DFT results

With PBEsol, we obtain for the ZrLa2MgO6(010) surface in P2_1/c, #14 (film 5.8 angstroms in thickness) a conduction band minimum below the vacuum level of 1.96 eV.